At the PET-OMat-S (machine-learned potential) level, Ru2Ni3Ag [P4/mmm, #123] shows a lowest zone-center optical phonon frequency (negative if imaginary) of 82.19 1/cm.